Calculated properties

With LDA, we obtain for a tetragonal Hg4ZnS5(100) slab [I-4m2] (slab thickness = 8.1 Å) an E_vac − E_VBM of 5.74 eV. Calculations on a cubic dimagnesium carbide(110) slab [Fm-3m] (slab thickness = 15.3 Å) with HISS yield an E_vac − E_VBM of 4.39 eV. Calculations on the (110) surface of Y3CuO6 [P-1] (8.6 Å film) with HISS yield an E_vac − E_VBM of 7.04 eV. Calculations on a trigonal Rb2NaRhCl6(10-10) slab [P-3m1] (slab thickness = 12.0 Å) with LDA yield an E_vac − E_VBM of 5.37 eV. Calculations on the (010) surface of InGaTe3 [P21/c] (8.1 Å film) with MS1 yield an E_vac − E_VBM of 5.48 eV. With PBEsol, we obtain for a monoclinic MgHgSe2(010) slab [Cm] (slab thickness = 8.6 Å) an E_vac − E_VBM of 5.85 eV. With HSE06, we obtain for a monoclinic K2BaCd2Te4(010) slab [C2/m] (slab thickness = 6.9 Å) an E_vac − E_VBM of 3.50 eV. With PBEsol, we obtain for the (110) surface of zinc-blende AlAs [F-43m] (4.0 Å film) an E_vac − E_VBM of 5.66 eV. As measured, AlAs (F-43m) has an ionisation energy of 6 eV. With vdW-DF3-opt2, we obtain for the (10-10) surface of PbAl2ZrO6 [P-3m1] (9.0 Å film) an E_vac − E_VBM of 5.30 eV. With r2SCAN, we obtain for tellurium on the iodine site (Te_I) (next to 2 Ca and 1 Sr) in a sheet of Sr2CaI6 (sublattice concentration 1/18) an E_vac − E_VBM of 6.27 eV. Calculations on a rutile germania(100) slab [P42/mnm] (slab thickness = 6.6 Å) with PBEsol yield an E_vac − E_VBM of 8.48 eV. With HSE06, we obtain for a monoclinic Ba2ThCu2Se5(010) slab [C2/m] (slab thickness = 8.4 Å) an E_vac − E_VBM of 4.77 eV.